[transition-state theory on optB88-vdW//r2SCAN+rVV10] amorphous HfO2 with 6.7 OH/nm², reaction O-H* + GaCl3 → O-GaCl2* + HCl, 10 Pa gas pressure, 1.19 nm² cell (remark: r2SCAN+rVV10 missed its lab check on sticking probabilities; a by-product's leaving isn't counted; a lower path may exist; an upper limit; includes a surface proton's move; one patch of a glass that a learned potential made; the adsorbed product is no minimum; the products lie above the transition state; the saddle covers only an earlier part of the step; with estimated vibrations): log10 of the site-normalized net reaction rate in s⁻¹ at 150 °C, with competing channels neglected = -1.1, log10 of the site-normalized net reaction rate in s⁻¹ at 250 °C, with competing channels neglected = 1.5, log10 of the site-normalized net reaction rate in s⁻¹ at 350 °C, with competing channels neglected = 3.2, log10 of the site-normalized net reaction rate in s⁻¹ at 450 °C, with competing channels neglected = 4.0
[transition-state theory on optB88-vdW//r2SCAN+rVV10] bare TiN(100) surface, reaction MoO2Cl2 → MoO2Cl* + Cl* at a full inhibitor layer of octylphosphonic acid (bound by OctPO3H2 → PC8H18O3* + ½ H2; 5.0 per nm²), less one molecule per cell,, 10 Pa gas pressure, 1.78 nm² cell (remark: not checked against measurements; its electronic state is in doubt; no saddle was found; the product can fall back, so it assumes a further step that takes 1 s; the products lie above the transition state; with estimated vibrations): log10 of the site-normalized net reaction rate in s⁻¹ at 250 °C, with competing channels neglected = -15.5, log10 of the site-normalized net reaction rate in s⁻¹ at 400 °C, with competing channels neglected = -15.3, log10 of the site-normalized net reaction rate in s⁻¹ at 550 °C, with competing channels neglected = -15.0
[transition-state theory on rev-vdW-DF2//r2SCAN+rVV10] bare Cu(111), reaction Mo(PhEt)2 → C16H19Mo* + H* (by C-H scission; Mo(PhEt)2 = bis(ethylbenzene)molybdenum), 1.48 nm² cell, gas at 10 Pa (remark: this method missed its lab check on sticking probabilities; a structure isn't fully relaxed; assumes that the H is carried off; crowded by its periodic images; the adsorbed molecule is an ion; the path was followed in a higher electronic state; the saddle may be that of another motion; with estimated vibrations): log10 of the site-normalized net reaction rate in s⁻¹ at 150 °C, with competing channels neglected = -5.6, log10 of the site-normalized net reaction rate in s⁻¹ at 250 °C, with competing channels neglected = -3.5, log10 of the site-normalized net reaction rate in s⁻¹ at 350 °C, with competing channels neglected = -3.0, log10 of the site-normalized net reaction rate in s⁻¹ at 450 °C, with competing channels neglected = -2.6
[transition-state theory on optB88-vdW//r2SCAN+rVV10] Ru(0001) (clean surface), reaction [C6H12BO2]* + Ru(EtCp)2 → EtCp* + [C6H12BO2]Ru(EtCp)* (Ru(EtCp)2 = bis(ethylcyclopentadienyl)ruthenium) at a full inhibitor layer of pinacolborane (bound by HBpin → BC6H12O2* + ½ H2; 2.5 per nm²), 10 Pa gas pressure, 1.57 nm² cell (remark: not checked against measurements; from a constrained structure, not a true saddle; the final products' energy is unknown; with estimated vibrations): log10 of the site-normalized net reaction rate in s⁻¹ at 150 °C, with competing channels neglected = -67.4, log10 of the site-normalized net reaction rate in s⁻¹ at 250 °C, with competing channels neglected = -54.8, log10 of the site-normalized net reaction rate in s⁻¹ at 350 °C, with competing channels neglected = -46.2